{"formula": "HfNb5S8", "sg": "Pm", "xc": "r²SCAN", "bulk modulus B_0 [GPa]": 85}
{"formula": "Ac5Ni2Pd2In", "sg": "P2/m", "xc": "r²SCAN", "elastic shear modulus [GPa]": 18, "E-modulus [GPa]": 49}
{"formula": "BaSrCuSF3", "sg": "P4/nmm, No. 129", "xc": "HSE06", "calculated min. direct gap [eV]": 2.96, "calculated band gap including spin-orbit coupling [eV]": 2.96}
{"formula": "Lu15In4ZrN20", "sg": "R3m, No. 160", "case": "H(i)", "xc": "r²SCAN", "binding energy of an extra hydrogen atom to the host lattice [eV]": -1.18, "ΔV on adding one H atom [Å³]": 4.2, "M_tot(host cell + one H atom) − M_tot(host cell) [μ_B]": 0.00}
{"formula": "Lu15ScTi7GeO40", "sg": "P1, No. 1", "xc": "r²SCANh", "calculated energy band gap [eV]": 4.20}
{"formula": "Ac2Sn2O7", "sg": "Fd-3m, No. 227", "xc": "r²SCAN", "ε_∞ (r2SCAN)": 4.12}
{"formula": "Li2Ca2Mg2Sn2Te7", "sg": "R-3m, No. 166", "xc": "HSE06", "calculated min. direct gap [eV]": 1.52}
{"formula": "(0001)-oriented CsTh2As2P surface", "sg": "P3m1, No. 156", "case": "another cut of the same face", "xc": "r²SCAN+rVV10", "remark": "may be polar", "E_surf [J m-2]": 0.90}